| Crystal | System | Method | Remark | Result |
|---|---|---|---|---|
| β-Si3N4(0001) surface terminated with 6.0 OH nm⁻² and 6.0 NH nm⁻² | reaction O-H* + HfI4 → O-HfI3* + HI, 1.50 nm² surface unit cell | ωB97M-V//r2SCAN+rVV10 | r2SCAN+rVV10 missed its lab check on barriers; a lower path may exist; the slab has a lower form | transition-state energy referenced to the reactants at infinite separation 0.01 eV |
| amorphous SiO2 with 4.1 OH per nm² | reaction Mo(CO)6 → Mo(CO)5* + CO at a full inhibitor layer of benzotriazole (bound by benzotriazole + OH* → C6H4N3* + H2O; 2.1 per nm²), less one molecule per cell,, 1.45 nm² cell | rev-vdW-DF2//r2SCAN+rVV10 | not checked against measurements; one patch of a glass that a learned potential made; the reference layer relaxed to a lower form; the slab has a lower form | transition-state energy referenced to the reactants at infinite separation 0.83 eV; activation energy from the adsorbed state 1.32 eV; increase in TS energy caused by the inhibitor, relative to the uninhibited surface, each at its best site 0.31 eV; ΔEr for forming the adsorbed products from the non-interacting reactants 0.26 eV; E(separated products) − E(separated reactants) 0.52 eV |